{"formula": "ZrPtS2Se2", "sg": "Pm", "xc": "r2SCAN+D3(BJ)", "average volume per atom [Å³ per atom]": 22.0}